[DFT-r2SCAN] cubic CoNi7 (Fm-3m, cubic): electronic density of states near the Fermi level (within about 0.4 eV) = 1.040 states/eV per atom, spin polarisation in the vicinity of the Fermi level = -73.47 %, maximum site-projected spin moment = 1.905 μ_B
[optB88-vdW] CuAl2-type Ta2Ni (I4/mcm, tetragonal), germanium replacing nickel, 1 in 8: electronic density of states near the Fermi level (within about 0.4 eV) = 0.898 states/eV per atom
[DFT-r2SCAN] Ba2NiBiO6 (Fm-3m) (remark: doubtful): electronic density of states near the Fermi level (within about 0.4 eV) = 0.175 states/eV per atom
[WC] monoclinic Mn2FePtNi8 (Cm, monoclinic): electronic density of states near the Fermi level (within about 0.4 eV) = 0.866 states/eV per atom, spin polarisation in the vicinity of the Fermi level = -15.29 %, maximum site-projected spin moment = 3.408 μ_B
[r²SCAN+SOC] monoclinic Ta2WMoN4 (P2/m, monoclinic), hafnium replacing tantalum (site 2 of 2), 1 in 8: electronic density of states near the Fermi level (within about 0.4 eV) = 0.367 states/eV per atom
[MS1] tetragonal HfPd2Si2 (I4/mmm, tetragonal), neutral hafnium vacancy, 25-atom cell: electronic density of states near the Fermi level (within about 0.4 eV) = 0.509 states/eV per atom
[r²SCAN+SOC] cubic RhCu7 (Fm-3m, cubic): electronic density of states near the Fermi level (within about 0.4 eV) = 0.467 states/eV per atom
[WC] rhombohedral Pt2Au2Mg3Ag (R-3m, rhombohedral) (remark: doubtful): electronic density of states near the Fermi level (within about 0.4 eV) = 0.402 states/eV per atom
[r²SCAN+SOC] trigonal Sc6RuP2 (P31m, trigonal), zirconium replacing scandium (11-fold site), 1 in 18: electronic density of states near the Fermi level (within about 0.4 eV) = 0.856 states/eV per atom
[DFT-r2SCAN] triclinic Zr4Cd2O (P-1, triclinic): electronic density of states near the Fermi level (within about 0.4 eV) = 0.755 states/eV per atom
[DFT-r2SCAN] monoclinic Pb3CdSn2Te6 (Pm, monoclinic), neutral tellurium vacancy (next to 3 Pb and 3 Sn), 24-atom cell: electronic density of states near the Fermi level (within about 0.4 eV) = 0.177 states/eV per atom
[DFT-r2SCAN] tetragonal VW7 (P4/mmm, tetragonal), neutral interstitial hydrogen atom, 32-atom cell: electronic density of states near the Fermi level (within about 0.4 eV) = 0.376 states/eV per atom
[r²SCAN+rVV10] trigonal Ba3ScTa2O9 (P-3m1, trigonal): electronic density of states near the Fermi level (within about 0.4 eV) = 0.193 states/eV per atom
[DFT-r2SCAN] Fe4CoPd2Ni (P4/mmm), neutral N interstitial, 32-atom cell: electronic density of states near the Fermi level (within about 0.4 eV) = 0.643 states/eV per atom, spin polarisation in the vicinity of the Fermi level = -61.39 %, net spin magnetisation per cell = 61.07 μ_B, maximum site-projected spin moment = 3.182 μ_B
[EV93] rhombohedral Pt3Au (R-3m, rhombohedral), neutral interstitial boron atom, 36-atom cell: electronic density of states near the Fermi level (within about 0.4 eV) = 1.059 states/eV per atom
[DFT-PBEsol] orthorhombic YNiAl3 (Pnma, orthorhombic): electronic density of states near the Fermi level (within about 0.4 eV) = 0.451 states/eV per atom
[r²SCAN+D3(BJ)] hexagonal GaAl5 (P-6m2, hexagonal): electronic density of states near the Fermi level (within about 0.4 eV) = 0.344 states/eV per atom
[DFT-r2SCAN] Co10NiCu (P3m1): electronic density of states near the Fermi level (within about 0.4 eV) = 0.721 states/eV per atom, spin polarisation in the vicinity of the Fermi level = -66.37 %, maximum site-projected spin moment = 1.960 μ_B
[DFT-r2SCAN] Ag5ZnSb (P4/mmm): electronic density of states near the Fermi level (within about 0.4 eV) = 0.339 states/eV per atom
[DFT-PBEsol] cubic HfRhCuAl (F-43m, cubic), scandium replacing hafnium, 1 in 8: electronic density of states near the Fermi level (within about 0.4 eV) = 0.569 states/eV per atom
[DFT-r2SCAN] tetragonal ZrFeGa5 (P4/mmm, tetragonal), neutral iron vacancy, 28-atom cell: electronic density of states near the Fermi level (within about 0.4 eV) = 0.378 states/eV per atom
[optB88-vdW] Ti3NbMoAl3 (P4mm): electronic density of states near the Fermi level (within about 0.4 eV) = 1.009 states/eV per atom
[r²SCAN-L] tetragonal TaNbW2 (P4/mmm, tetragonal): electronic density of states near the Fermi level (within about 0.4 eV) = 0.782 states/eV per atom
[AM05] tetragonal Y2AgSn (P4/mmm, tetragonal): electronic density of states near the Fermi level (within about 0.4 eV) = 0.810 states/eV per atom